Q: What does r²SCAN+D3(BJ) give for CF₄ phase II (P = 1 GPa)?
A: The electron effective mass is 0.65 mₑ.